{"formula": "tetragonal HfPdBa2O5", "sg": "P4/mmm, #123", "xc": "HSE06", "total magnetic moment per atom [μB/atom]": 0.00}
{"formula": "hexagonal W4SeS7", "sg": "P6_3mc, #186", "xc": "r2SCAN", "ΔH_f [eV per atom]": -0.87}
{"formula": "(102) tetragonal CuLaSb2 surface", "sg": "P4/nmm, #129", "xc": "RPBE", "hydrogen adsorption energy calculated with the RPBE functional [eV]": -0.06}
{"formula": "triclinic BeHgO2", "sg": "P-1, #2", "xc": "r2SCAN+rVV10", "elastic shear modulus [GPa]": 30, "E [GPa]": 79}